When Ni5GaP in P4/mmm is calculated with DFT-PBEsol, the elastic constant C33 is 324.0 GPa, the elastic constant C44 is 111.2 GPa, the Poisson's ratio (Hill average) is 0.297, the longitudinal speed of sound in a polycrystal is 6.415 km/s, the transverse speed of sound in a polycrystal is 3.449 km/s and the elastic Debye temperature is 512.9 K.

When A-type lanthanum sesquioxide is calculated with DFT-PBEsol, the elastic constant C33 is 133.2 GPa, the elastic constant C44 is 64.19 GPa, the Poisson's ratio (Hill average) is 0.342, the longitudinal speed of sound in a polycrystal is 5.178 km/s, the transverse speed of sound in a polycrystal is 2.538 km/s and the elastic Debye temperature is 337.0 K. When La2O3 (P-3m1) is measured, the Debye temperature is 433 K.

We ran DFT-PBEsol on lanthanum palladium antimonide (LaPd6Sb) in P4/mmm, tetragonal and found that its elastic constant C33 is 201.0 GPa, its elastic constant C44 is 64.82 GPa, its Poisson's ratio (Hill average) is 0.349, its longitudinal speed of sound in a polycrystal is 4.426 km/s, its transverse speed of sound in a polycrystal is 2.131 km/s and its elastic Debye temperature is 278.0 K.

We ran DFT-r2SCAN on Hf4GaGeB2 in P-6m2, hexagonal (constrained to the Hf4GaGeC2 lattice) and found that its elastic constant C33 is 264.8 GPa, its elastic constant C44 is 111.0 GPa, its Poisson's ratio (Hill average) is 0.265, its longitudinal speed of sound in a polycrystal is 5.057 km/s, its transverse speed of sound in a polycrystal is 2.861 km/s and its elastic Debye temperature is 375.8 K.

When magnesium lithium phosphide (MgLiP) in P4/nmm, tetragonal is calculated with DFT-PBEsol, the elastic constant C33 is 114.8 GPa, the elastic constant C44 is 58.71 GPa, the Poisson's ratio (Hill average) is 0.187, the longitudinal speed of sound in a polycrystal is 7.507 km/s, the transverse speed of sound in a polycrystal is 4.658 km/s and the elastic Debye temperature is 610.8 K.

We ran HSEsol on CsRbPtCl4Br2 in I-4m2, tetragonal and found that its elastic constant C33 is 17.86 GPa, its elastic constant C44 is 8.23 GPa, its Poisson's ratio (Hill average) is 0.255, its longitudinal speed of sound in a polycrystal is 2.214 km/s, its transverse speed of sound in a polycrystal is 1.270 km/s and its elastic Debye temperature is 135.4 K.

When Ca2LiGa3Al4 in P-4m2 is calculated with DFT-HSE06, the elastic constant C33 is 134.8 GPa, the elastic constant C44 is 42.86 GPa, the Poisson's ratio (Hill average) is 0.206, the longitudinal speed of sound in a polycrystal is 5.786 km/s, the transverse speed of sound in a polycrystal is 3.523 km/s and the elastic Debye temperature is 425.8 K.

We ran DFT-HSE06 on the Ca-Ni compound Ca2Ni3 in P-3m1, trigonal and found that its elastic constant C33 is 49.74 GPa, its elastic constant C44 is 7.82 GPa and its Poisson's ratio (Hill average) is 0.286.